Calculated properties

With transition-state theory on rev-vdW-DF2//r2SCAN+rVV10, we obtain for the reaction O-[C5H13O2Si]* + Ru(EtCp)2 → O-Ru(EtCp)* + [C5H13O2Si]EtCp* (Ru(EtCp)2 = bis(ethylcyclopentadienyl)ruthenium) at a full inhibitor layer of trimethoxy(propyl)silane (bound by Si(nPr)(OMe)3 + H* → SiC5H13O2* + CH4O; 2.5 per nm²), less one molecule per cell, on non-crystalline HfO2 with 6.7 surface OH groups per square nanometer (1.19 nm² supercell, gas pressure 10 Pa) (remark: not checked against measurements; from a constrained structure, not a true saddle; one patch of a glass that a learned potential made; with estimated vibrations) a log10 of the first-order rate constant for reaction of the adsorbed species, in s⁻¹, at 250 °C of -41.1.